Simulation summary

According to r²SCAN, the (100) surface of Ti2GeO6 (P-1) has an E_surf of 0.83 J/m². At the r2SCAN+rVV10 level, HgRb2Se2 (C2/m) shows a compression modulus of 11 GPa. At the r2SCAN+rVV10 level, Tl6W2TeO18 (P321) shows a heat of formation of -1.32 eV per atom. At the r²SCAN level, the (130) surface of TiTa3Si2 (Cmmm) shows an E_surf of 2.70 J/m². At the r²SCAN level, Al6Mg4OS12 (I-43m) shows a density of 2.11 g/cc, a decomposition energy (negative if stable) of 204 meV/atom and a cohesive energy per atom of 4.27 eV per atom. According to r2SCAN+rVV10, the (110) facet of WNb2O8 (P2_1/m) has an E_surf of 0.88 J/m². At the r²SCAN level, the (001) facet of Ni9Si (Cmmm) shows an E_surf of 2.49 J/m². According to r2SCAN+rVV10, a neutral O vacancy (VO) in Co3BiC9O9 (P6_3mc) (O-rich) has an E_f of 4.57 eV. According to GGA-PBEsol, ScGe3 (Cmcm) has a G of 60 GPa and a Young's modulus of 146 GPa. At the r²SCAN level, AlZnLa3O7 (P6_3) shows a V/N of 13.9 Å^3/atom. According to r²SCAN, Mo2Hf3Si4 (P2_12_12_1) has a total magnetic moment per atom of 0.00 μ_B/atom. According to r²SCAN, TaAg3Te4 (Pm) (no spin) has a V/N of 26.7 Å^3/atom. According to r2SCAN+rVV10, GaKO2 (I-42d) (face: (0 0 1)) has a proportion of the equilibrium crystal habit covered by {001} faces of 5 %. At the r²SCAN level, Au2Li7 (P-3m1) (elements: metals) shows an energy cost of the most favourable interchange of two atoms of different species of 0.47 eV. According to r²SCAN, KIn3Ga2O8 (R-3m) has a G of 69 GPa and a Young's modulus of 179 GPa. According to the study of adsorption in HSE06+D4 (starting from r2SCAN's structures), the (100) surface of InAlN2 (Pna21) (slab: large) has an adsorption energy ΔE_H calculated with HSE06+D4 of -1.44 eV. According to r²SCAN, V12IrTm5K12Rb6O48 (P-31m) has a heat of formation of -2.73 eV per atom. According to vdW-DF-cx, ReBi3BaNaKO13 (P-3) has a total magnetic moment per atom of 0.00 μ_B/atom. According to r2SCAN+rVV10, against HSE06's band edges, the H interstitial (H_i) in Al2CdGeAs4 (I-4) has a position of the defect's donor level below E_CBM of 0.31 eV, a defect acceptor level above the valence band edge of 0.80 eV, a deepest defect transition level, from the nearer of the VBM and CBM of 0.31 eV and a defect formation energy of interstitial hydrogen in the +1 charge state for E_F at the top of the valence band of 0.97 eV. At the r²SCAN level, VGaNa2K2N4 (P2_1/c) shows a G of 29 GPa and a Young's modulus of 74 GPa. At the r²SCAN level, NiFeSiP5 (C2/m) shows a V/N of 14.7 Å^3/atom. At the r²SCAN level, Ti3S4 (C2/m) (remark: the magnetic order is undecided) shows a highest magnetic moment on any atom of 0.71 μ_B, a volume magnetization μ_0M of 0.12 T, an absolute DOS spin polarization at E_F of 34 % and an energy gain of the FM state over the most stable alternative spin configuration of 1 meV per magnetic atom. According to r²SCAN, BeTi47Ge48 (Pm) has a density of 6.23 g/cc, a decomposition energy (negative if stable) of 54 meV/atom, a cohesive energy per atom of 4.87 eV per atom and a total DOS at the Fermi energy of 0.29 per eV per atom. At the r²SCAN level, La3KS2F6 (P4mm) shows a calculated E_gap of 1.86 eV.